Computed values

## ScHfAl4 [F-43m], neutral antisite Sc on the Al sublattice, 48-atom cell
PBEsol results
density of electronic states g(E) within roughly 0.4 eV on either side of the Fermi level: 0.488 states/eV per atom